Computed values

Mg2In (P-62m); r²SCAN; width of hyperbolic range 0.00 eV; mean interband ε2 from 800 to 2500 nm 49